MnFeCoNi (P3m1) by BEEF-vdW -> density of states within about 0.2 eV of the Fermi level 1.300 states/eV per atom, mean Fermi velocity 2.430 10⁵ m/s, spin polarisation near the Fermi level -23.33 %, largest spin moment on one atom 1.447 μB
CaY2Cu6 (P6/mmm), (10-10)-oriented surface, 6.3 Å thick film by r2SCAN (remark: doubtful) -> density of states within about 0.2 eV of the Fermi level 0.735 states/eV per atom